{"formula": "gaseous iBu⁻", "case": "singlet, anion of: isobutyl radical", "xc": "ωB97X-D3(BJ)", "shortest C–C bond length [Å]": 1.525, "greatest internuclear distance between two C atoms bonded to each other [Å]": 1.535, "minimum C-H bond length [Å]": 1.105, "largest bond distance r(C–H) [Å]": 1.127}
{"formula": "amorphous In-Ga-Zn oxide (In:Ga:Zn = 2:1:3)", "case": "O atom (neighbours Ga at 1.79 Å (which has 4 O), In at 2.15 Å (6 O), In at 2.16 Å (6 O); 3.67 Å from the defect) at an O vacancy (charge 0; the missing O was bonded to 1 In and 2 Zn; nearest metals In at 1.2 Å, Zn at 2.3 Å, Zn at 2.4 Å, In at 3.0 Å and Zn at 3.1 Å)", "xc": "HSE06 ΔSCF on r2SCAN geometries", "remark": "not checked against measurements; a learned potential made the glass; includes a lasting rearrangement of the glass", "O 1s binding energy relative to the average for oxygen in the defect-free film [eV]": 0.02}
{"formula": "silanol-terminated SiO2 (α-cristobalite, (101) face) with 4.9 single ≡Si–OH sites per nm²", "case": "O atom (in Cl3HHfLaO2; bonded to Hf and La) of the adsorbed product of the step La-O-H* + HfCl4 → La-O-HfCl3* + HCl (earlier: LaCp3 binds at O-H and loses Cp as CpH, then H2O replaces the grafted group's Cp with OH, releasing CpH (twice)), 0.61 nm⁻² coverage", "xc": "r2SCAN on r2SCAN+rVV10 geometries", "remark": "the product may have lower forms", "ground-state QTAIM charge of O [e]": -1.16, "Bader charge of O with the core hole (hole charge included) [e]": -0.70, "core-hole-induced increase in the adsorbate's Bader electron count (overestimates CT)": 0.13}
{"formula": "glassy HfO2", "case": "reaction Hf-O + CH3OH → Hf-OCH3 + H-O of one molecule with one Hf-O bond, for cleavage of one 1.92 Å bond selected for a low transition-state energy, where the attacked Hf has 7 O neighbors and the departing O has 2 Hf neighbors, with an Hf–O–Hf angle of 113°", "xc": "r2SCAN on r2SCAN+rVV10 geometries", "remark": "the same calculation in r2SCAN+rVV10 missed its lab check on reaction energies; a learned potential made the glass; other bonds change too; the search is unsure in glasses with a metal; the molecule falls apart with no barrier; the attacked bond doesn't fully break", "ΔrE relative to the infinitely separated molecule and glass, negative if exoergic [eV]": 0.20}
{"formula": "the reaction Ru(Me-amd)(CO)* → Ru(Me-amd)* + CO* on Ru(10-11)", "case": "Me-amd: N,N'-dimethylacetamidinate", "xc": "r2SCAN+rVV10//rev-vdW-DF2", "remark": "the same calculation in rev-vdW-DF2 missed its lab check; close to its periodic image, so may depend on the cell's size", "forward activation barrier from the adsorbed reactant [eV]": 0.58}
{"formula": "H2SO4-assisted hydrolysis of the Si–O bond in the SiO2 cluster model SiF3-OSi(OH)3 in aqueous solution", "case": "3 more waters included explicitly, 1 mol dm⁻³ etchant with its components already associated, proceeds associatively", "xc": "ωB97M-V/SMD//B3LYP-D4", "remark": "this method missed its lab check", "gas-phase electronic component of the free-energy barrier at 25 °C [kJ mol⁻¹]": 1.6, "solvation part of ΔG_act (continuum model, T = 25 °C) [kJ mol⁻¹]": -24.0, "contribution of the zero-point energy change to the free energy of activation at 25 °C [kJ mol⁻¹]": 9.8, "thermal enthalpy contribution to ΔG‡ at 25 °C [kJ mol⁻¹]": -1.6, "ΔG‡ − ΔH‡ at 25 °C (entropic term, −TΔS‡) [kJ mol⁻¹]": 60.6}
{"formula": "non-crystalline InGaZnO4", "case": "O atom (neighbours Ga at 1.98 Å (which has 5 O), Zn at 2.01 Å (3 O), In at 2.23 Å (6 O), In at 2.23 Å (6 O); 3.23 Å from the defect) at an O vacancy (charge +1; the missing O was bonded to 1 Ga and 3 Zn; nearest metals Zn at 1.8 Å, Zn at 1.9 Å, Zn at 2.6 Å, Ga at 3.0 Å and In at 3.4 Å)", "xc": "r2SCAN", "remark": "not checked against measurements; a learned potential made the glass; this form is never the stable one in HSE06", "isotropic component of the ¹⁷O hyperfine tensor [MHz]": -19.9, "principal value of A(¹⁷O) with the smallest magnitude [MHz]": -12.9, "intermediate-magnitude ¹⁷O A-tensor principal component [MHz]": -13.2, "largest-magnitude ¹⁷O A-tensor principal component [MHz]": -33.5}
{"formula": "BOH adsorbed on W(110)", "xc": "r2SCAN+rVV10//rev-vdW-DF2", "remark": "the same calculation in rev-vdW-DF2 missed its lab check", "energy of formation from BH3(g), H2O(g) and H2(g) [eV]": -2.76}
{"formula": "a-Si3N4 with 4.3 NH2/nm² and 4.3 NH/nm²", "case": "reaction Ru(chd)(CO)3 → Ru(chd)(CO)2* + CO (Ru(chd)(CO)3 = tricarbonyl(1,3-cyclohexadiene)ruthenium), 1.16 nm² of surface per supercell", "xc": "ωB97M-V//r2SCAN+rVV10", "remark": "r2SCAN+rVV10 missed its lab check on barriers; its edge-sharing tetrahedra may be unusually reactive; one patch of a glass that a learned potential made; the slab has a lower form", "Ea from the adsorbed state [eV]": 1.62, "ΔE‡ relative to the separated reactants [eV]": 0.76}
{"formula": "reaction CH3C(CH2)CH2* + O* → tmm* + OH* on Mo(111)", "case": "tmm: trimethylenemethane", "xc": "harmonic transition-state theory on RPBE//rev-vdW-DF2", "log10 of the forward reaction rate per site in s⁻¹ at unit coverages and 200 °C": 6.5, "log10 of the forward reaction rate per site in s⁻¹ at unit coverages and 300 °C": 7.5, "log10 of the forward reaction rate per site in s⁻¹ at unit coverages and 400 °C": 8.3, "log10 of the reverse rate coefficient in s⁻¹ per surface site at 300 °C, for unit coverages of the reacting species": 7.4}
{"formula": "CsCl-type IrAl(110) carrying a lone Ir adsorbate in every surface cell", "case": "slab cell with in-plane area A = 101 Å^2", "xc": "LAK + Boltzmann transport", "remark": "the same calculation in r2SCAN missed its lab check on pure metals; a wider cell would probably scatter more", "diffusivity of surface scattering, 1 - p (0 if perfectly specular)": 0.328, "surface-scattering contribution to the resistivity–thickness product per surface, thick-film limit, averaged over current directions [μΩ cm nm]": 16.02, "Δρ·d per surface, thick-film limit, I ∥ [001] [μΩ cm nm]": 5.69, "Δρ·d per surface, thick-film limit, I ∥ [1-10] [μΩ cm nm]": 26.65, "non-specular (diffuse) scattering cross section per defect [Å²]": 4.3, "Δ(ρt) relative to the clean surface, per defect per nm² [μΩ cm nm]": 2.12}
{"formula": "gas-phase dissociation AsMe2(NCO) → AsMe2 + NCO", "xc": "PBE0-D3(BJ)//ωB97X-D3(BJ)", "remark": "not checked against measurements", "D_0 [eV]": 3.48}
{"formula": "pristine (101) face of TiO2 in the anatase structure", "case": "ordered monolayer of the carboxylic acid C19H38O2 (R-COOH → RCOO* + H*, R = octadecyl, H* on a surface anion), 1-molecule cell, 2.58 molecules/nm²", "xc": "r2SCAN+rVV10 on rev-vdW-DF2 geometries", "remark": "this kind of calculation missed its lab check; such changes were mostly too negative", "Φ_coated − Φ_uncoated (step in E_vac at zero band bending) [eV]": -1.08}
{"formula": "initially clean TiN(100) with 11.2 F atoms added per nm²", "case": "recoil ejection of F from the surface, outward normal impulse on an outermost fluorine atom bound to 1 surface titanium atom, recoil energy 6.43 eV, one trajectory in a 0.71 nm² simulation cell at 0 K", "xc": "r2SCAN molecular dynamics", "magnetic moment from the spin density inside the F's atomic spheres at a simulation time of 7.01 fs [μ_B]": 0.00, "magnetic moment from the spin density inside the F's atomic spheres at a simulation time of 15.71 fs [μ_B]": 0.00, "magnetic moment from the spin density inside the F's atomic spheres at a simulation time of 25.03 fs [μ_B]": 0.00, "magnetic moment from the spin density inside the F's atomic spheres at a simulation time of 39.22 fs [μ_B]": 0.46, "magnetic moment from the spin density inside the F's atomic spheres at a simulation time of 55.82 fs [μ_B]": 0.54}
{"formula": "O4PbPt2", "sg": "P-1, no. 2", "case": "structure optimized with r2SCAN, axes chosen so that c > b > a", "xc": "LAK + Boltzmann transport with a constant mean free path", "remark": "not checked against measurements", "three-axis average of the transverse orbital MR at a field-mean free path product of 100 T nm [%]": 1.8, "three-axis average of the transverse orbital MR at a field-mean free path product of 1000 T nm [%]": 43, "relative resistivity change from orbital motion in a longitudinal magnetic field, averaged over three axes at Bℓ = 100 T nm [%]": 0.79, "relative resistivity change from orbital motion in a longitudinal magnetic field, averaged over three axes at Bℓ = 1000 T nm [%]": 19}
{"formula": "NiSi", "sg": "Pnma, no. 62", "case": "F bound to the Si vacancy", "xc": "PBEsol on rescaled r2SCAN geometries", "remark": "not checked against measurements", "common logarithm of the vacancy content per matrix atom that puts half of the F in F–vacancy complexes at 100 °C": -33.4, "common logarithm of the vacancy content per matrix atom that puts half of the F in F–vacancy complexes at 400 °C": -18.6, "common logarithm of the vacancy content per matrix atom that puts half of the F in F–vacancy complexes at 800 °C": -11.8}
{"formula": "alpha-Al2O3", "case": "palladium incorporated on the aluminum sublattice, most favourable atomic arrangement for each defect charge", "xc": "HSE06", "remark": "the supercell may bias an open shell's anisotropy; not checked against measurements", "thermodynamic transition level ε(+1/0) relative to the valence band maximum at a hydrostatic volumetric strain of -1.5% [eV]": 2.993, "thermodynamic transition level ε(+1/0) relative to the valence band maximum at a hydrostatic volumetric strain of +1.5% [eV]": 2.892, "(+1/0) charge transition level above the VBM at -2% biaxial strain in the (001) plane [eV]": 2.991, "(+1/0) charge transition level above the VBM at +2% biaxial strain in the (001) plane [eV]": 2.679, "(+1/0) charge transition level above the VBM at -1% strain under uniaxial stress along [100], most favorable defect orientation [eV]": 2.921, "(+1/0) charge transition level above the VBM at +1% strain under uniaxial stress along [100], most favorable defect orientation [eV]": 2.864}
{"formula": "gas-phase dissociative ionization e⁻ + Ru(MeCp) → Ru + MeCp⁺ + 2 e⁻", "xc": "PBE0-D3(BJ)//ωB97X-D3(BJ)", "remark": "not checked against measurements; an atom's spin-orbit lowering may be too small; a ground state's spin is unsure", "thermochemical onset at 0 K [eV]": 10.93}
{"formula": "epitaxial Os strained to the in-plane lattice of Rh(100)", "case": "θ = 1 ML", "xc": "r2SCAN+rVV10", "electronic work function (EWF) [eV]": 5.61, "minimum first-layer–substrate Rh distance [Å]": 2.60, "mean Bader charge per first-layer atom [e]": 0.03, "absolute Hirshfeld spin moment per atom of the top layer [μ_B]": 0.00, "εd − EF (top layer) [eV]": -1.63}
{"formula": "a-GaZnO (Ga:Zn = 2:1)", "case": "Ga atom (neighbours O at 1.83, 1.85, 1.87 and 1.88 Å; nearest metal Ga at 3.03 Å; 4.53 Å from the defect) at an O vacancy (charge +1; the missing O was bonded to 2 Ga and 1 Zn; nearest metals Ga at 1.7 Å, Ga at 1.8 Å, Zn at 2.2 Å, Zn at 3.0 Å and Ga at 3.0 Å)", "xc": "r2SCAN", "remark": "a learned potential made the glass; this form is never the stable one in HSE06", "s-projected atomic spin population (PAW sphere) [electrons]": 0.003, "p-projected spin density integrated over the atomic PAW sphere [electrons]": 0.003, "l = 2 spin population in the atom's PAW augmentation sphere [electrons]": 0.001}
{"formula": "an isolated pair of neutral Ca and Sr atoms", "case": "lowest electronic state found, relative to the separate atoms", "xc": "scalar-relativistic CCSD(T)", "remark": "not checked against measurements", "interaction energy at a separation of 0.9 Å [eV]": 215.3, "interaction energy at a separation of 1 Å [eV]": 144.0, "interaction energy at a separation of 1.1 Å [eV]": 99.90, "interaction energy at a separation of 1.2 Å [eV]": 70.39, "interaction energy at a separation of 1.3 Å [eV]": 50.38, "interaction energy at a separation of 1.4 Å [eV]": 36.54}
{"formula": "gaseous InF3(CO)", "case": "name: carbonyltrifluoroindium", "xc": "binary-encounter-Bethe (BEB) theory on Hartree-Fock orbitals with an ωB97M-V threshold", "remark": "not checked against measurements", "total electron impact ionisation cross-section at 200 eV [Å²]": 8.15, "total electron impact ionisation cross-section at 500 eV [Å²]": 5.50, "total electron impact ionisation cross-section at 1000 eV [Å²]": 3.54}
{"formula": "zinc-blende InAs", "sg": "F-43m", "case": "P on In's site, charge +2, no free-carrier scattering, 1e20 defects/cm³", "xc": "r2SCAN + T-matrix and Boltzmann transport", "remark": "this method missed its lab check on dopants that give free carriers; the defect's scattering is probably a little low; the host's gap nearly or wholly closes in this functional", "LTC at 300 K with the defect modelled solely by changes in interatomic force constants [W m⁻¹ K⁻¹]": 17.2}
{"formula": "amorphous 5:1:3 indium-gallium-zinc oxide", "case": "O atom (bonded to 2 In, 1 Ga and 1 Zn at 1.84 to 2.21 Å), sample 1, generated by quenching, no defect introduced", "xc": "r2SCAN with semicore states", "remark": "such values missed their lab check; a learned potential made the glass", "nuclear quadrupole coupling constant C_Q of ¹⁷O [MHz]": -2.44}